Simulation summary

| Crystal | Space group | System | Theory | Remark | Result |
|---|---|---|---|---|---|
| MgO | Fm-3m | Sc on Mg's site next to a vacancy of Mg, charge +2, spin 3/2, about C2v symmetry, nucleus: O with 6 Mg at 2.08 to 2.14 Å, 2.93 Å from the atom with the most spin, mean of 4 alike | HSE06 | - | ¹⁷O A-tensor eigenvalue of smallest magnitude 1.17 MHz; ¹⁷O principal hyperfine coupling constant (middle by magnitude) 1.18 MHz; largest-magnitude principal value of the ¹⁷O hyperfine tensor -4.65 MHz; core-polarisation term of the isotropic ¹⁷O HFCC 1.56 MHz |
| W2C | P-31m | Cl migration by the interstitial mechanism | PBEsol on rescaled r2SCAN geometries | not checked against measurements; the barrier for three-dimensional diffusion is at rougher settings; reaching this path from the most stable site may cost more | migration energy for three-dimensional diffusion excluding zero-point energy 2.39 eV; activation energy for three-dimensional migration including r2SCAN zero-point energy 2.38 eV |
| otherwise unpassivated GaN(10-10) surface | - | reaction Ga(CH3)3(g) + NH2* → NH(Ga(CH3)2)* + CH4(g) (exchange with a surface group; the two bonds swap partners) at a surface Ga atom, H on an adjacent N, 1.32 nm² surface cell | r2SCAN+rVV10 | not checked against measurements; a higher saddle may lie on the way; the saddle covers only a later part of the step; the saddle covers only part of the step | reverse barrier from the adsorbed products 0.33 eV |
| an O vacancy with added NH near the interface of amorphous Al2O3 on ZnO(11-20) | - | 0.5 Å into the amorphous Al2O3 from interface 1 | HSE06 | one site in one model; its depth differs with its charge; this method missed its lab check | Et − Ev (+2/0), ZnO 1.29 eV |